Computed values

Crystal, Symmetry, Case, Method, Remark, Result
Ag2PbSnCl6, No. 146, "Te_Cl center (site 1 of 2), 1 in 24", r²SCAN, doubtful, energy of substitution 2.28 eV
HfPd2In(110), No. 123, 7.1 Å film, PET-MAD-S 1.6 (machine-learned potential), -, surface energy per unit area 1.26 J/m^2
AuBi2Sb(10-10), No. 166, 11.2 Å film, HSE, -, calculated band gap 0.00 eV
RhNiAl2, No. 123, "Ge_Al center (site 1 of 2), 1 in 12", GGA-PBEsol, -, energy of substitution 1.23 eV